Simulation summary

compound	symmetry	case	theory	remark	Fermi contact term for ⁶⁹Ga [MHz]	⁶⁹Ga anisotropic hyperfine parameter b (A∥ = a + 2b) [MHz]
wurtzite gallium nitride	P63mc	B–Mn complex (B_Ga–Mn_Ga), charge -1, spin 5/2, about C1 symmetry, nucleus: Ga with 4 N at 1.90 to 1.97 Å, 3.2 Å from the atom with the most spin	PBEsol on HSE06 geometries	the isotropic part lacks core polarization	10.5	0.56